Computed values

HLE17 gives orthorhombic copper chromate (CuCrO4) [Cmcm, no. 63] a spin polarization around the Fermi energy of -91.65 % and a maximum site-projected spin moment of 0.548 μB.